Calculated properties

Crystal; Symmetry; System; Functional; Remark; Result
Ba2ZnO3; P-3m1; -; PBEsol; without LO-TO splitting; ω_max(Γ) 428 cm-1
SrCd5P4; P-3m1; -; SOGGA; -; formation energy from the elements -0.25 eV atom⁻¹
NbSTe; Cm; P = 6 GPa; SOGGA; -; computed band-gap energy 0.00 eV
GaAl3BAs5; R3m; R3m ordering, 29% unlike pairs; HSE06; -; computed band-gap energy 1.05 eV